Simulation summary

the gas-phase dissociative ionization e⁻ + TiF4 → TiF3 + F⁺ + 2 e⁻; PBE0-D3(BJ)//ωB97X-D3(BJ) (remark: not checked against measurements); thermochemical reaction threshold ΔE(0 K): 23.02 eV
electron-attachment-induced cleavage of vapor-phase TaH<sub>3</sub> into neutral TaH<sub>2</sub> and the atomic hydrogen anion; PBE0-D3(BJ)//ωB97X-D3(BJ) (remark: not checked against measurements; a ground state's spin is unsure); thermochemical reaction threshold ΔE(0 K): 2.47 eV
Br⁻ + InBrI⁺ ion-pair channel of gas-phase InBr<sub>2</sub>I under electron impact; r2SCAN-D4//ωB97X-D3(BJ) (remark: not checked against measurements); thermochemical reaction threshold ΔE(0 K): 7.47 eV
gas-phase ion-pair formation e⁻ + HfMe(OMe) → HfMe⁺ + OCH3⁻ + e⁻; PBE0-D3(BJ)//ωB97X-D3(BJ) (remark: not checked against measurements); thermochemical reaction threshold ΔE(0 K): 9.95 eV
electron-impact cracking of GeCl<sub>3</sub>(O<sub>2</sub>CH) gas to GeCl<sub>3</sub>⁺ + O<sub>2</sub>CH + 2e⁻; r2SCAN-D4//ωB97X-D3(BJ) (remark: not checked against measurements); thermochemical reaction threshold ΔE(0 K): 12.00 eV
gas-phase dissociative electron attachment e⁻ + GeCl3(dmae) → GeCl2(dmae)⁻ (rearranged) + Cl, dmae: 2-dimethylaminoethoxo; B2GP-PLYP-D3(BJ)//ωB97X-D3(BJ) (remark: not checked against measurements); thermochemical reaction threshold ΔE(0 K): 0.59 eV
electron-impact cracking of Ga(NH<sub>2</sub>)<sub>2</sub> gas to Ga(NH<sub>2</sub>)⁺ + NH<sub>2</sub> + 2e⁻; PBE0-D3(BJ)//ωB97X-D3(BJ) (remark: not checked against measurements); thermochemical reaction threshold ΔE(0 K): 10.08 eV
gas-phase dissociative electron attachment e⁻ + ZrCp(NMe2) → ZrCp + NMe2⁻; PBE0-D3(BJ)//ωB97X-D3(BJ) (remark: not checked against measurements; a ground state's spin is unsure); thermochemical reaction threshold ΔE(0 K): 3.24 eV
gas-phase negative ion formation via e⁻ + TiF(OH)<sub>3</sub> → Ti(OH)<sub>3</sub>⁻ + F; ωB97M-V//ωB97X-D3(BJ) (remark: not checked against measurements); thermochemical reaction threshold ΔE(0 K): 5.47 eV
gas-phase dissociative electron attachment e⁻ + PhNO2 → C6H4NO2⁻ (SMILES O=[N+]([O-])c1[c]cccc1) + H, parent molecule: nitrobenzene; ωB97M-V//ωB97X-D3(BJ) (remark: not checked against measurements); thermochemical reaction threshold ΔE(0 K): 2.83 eV
gas-phase negative ion formation via e⁻ + WHF<sub>5</sub> → WF<sub>5</sub>⁻ + H; PBE0-D3(BJ)//ωB97X-D3(BJ) (remark: not checked against measurements); thermochemical reaction threshold ΔE(0 K): -0.28 eV
the gas-phase dissociative electron attachment e⁻ + BCl(NH2)2 → BCl(NH2) + NH2⁻; CCSD(T)//ωB97X-D3(BJ) (remark: not checked against measurements); thermochemical reaction threshold ΔE(0 K): 4.75 eV